Within r2SCAN meta-GGA, K2AgNbO4 (Pmm2) is found to have a net magnetic moment of 0.00 μB per atom.
Cd2WS4Cl2 (C222) was studied in r2SCAN+rVV10, where its net magnetic moment equals 0.00 μB per atom.
HfTi2 (P6/mmm) was studied in GGA-PBEsol, where its net magnetic moment equals 0.00 μB per atom.
Within GGA-PBEsol, Ga2S3 (Imm2) is found to have a net magnetic moment of 0.00 μB per atom.
Within r2SCAN+rVV10, AlSCl (P21/c) is found to have a net magnetic moment of 0.00 μB per atom.
SrRe2O8 (P21/c) was studied in r2SCAN meta-GGA, where its net magnetic moment equals 0.00 μB per atom.
ThFe4P12 (Im-3) was studied in r2SCAN meta-GGA, where its net magnetic moment equals 0.00 μB per atom.
Within r2SCAN meta-GGA, Ag3CuS2 (Pmmn) is found to have a net magnetic moment of 0.00 μB per atom.
Li2IrPt (Pmm2) was studied in r2SCAN+rVV10, where its net magnetic moment equals 0.00 μB per atom.
RbPbCl3 (Cmcm) was studied in r2SCAN+rVV10, where its net magnetic moment equals 0.00 μB per atom.
Within r2SCAN+rVV10, Cs3HoS3 (C2/m) (remark: 4f moments left out) is found to have a net magnetic moment of 0.00 μB per atom.
SrMgPt (Pnma) was studied in r2SCAN meta-GGA, where its net magnetic moment equals 0.00 μB per atom.
LiAlS2 (P41212) was studied in r2SCAN meta-GGA, where its net magnetic moment equals 0.00 μB per atom.
Within vdW-DF3-opt2, ZrI2 (R3m) is found to have a net magnetic moment of 0.00 μB per atom.
Within r2SCAN meta-GGA, Li2GeF6 (P-31m) is found to have a net magnetic moment of 0.00 μB per atom.
Within r2SCAN+rVV10, PtTeSe (P3m1) is found to have a net magnetic moment of 0.00 μB per atom.
MgIn2Te3I2 (P3m1) was studied in r2SCAN+rVV10, where its net magnetic moment equals 0.00 μB per atom.
Within HSE06 hybrid DFT, SrZnGe2O6 (C2/m) is found to have a net magnetic moment of 0.00 μB per atom.
Within HSE06 hybrid DFT, TlAgHgI4 (I-4) is found to have a net magnetic moment of 0.00 μB per atom.
Within r2SCAN meta-GGA, HfTiH3 (Pma2) (remark: the magnetic order is undecided) is found to have a net magnetic moment of 0.00 μB per atom.
Within GGA-PBEsol, LaCo2NiB2 (Cmmm) is found to have a net magnetic moment of 0.00 μB per atom.
Cs2CuScBr6 (Fm-3m) was studied in r2SCAN meta-GGA, where its net magnetic moment equals 0.00 μB per atom.
Within r2SCAN+rVV10, NaTa2O4N (Cmmm) is found to have a net magnetic moment of 0.00 μB per atom.
BaZn2PF3 (P4mm) was studied in r2SCAN meta-GGA, where its net magnetic moment equals 0.00 μB per atom.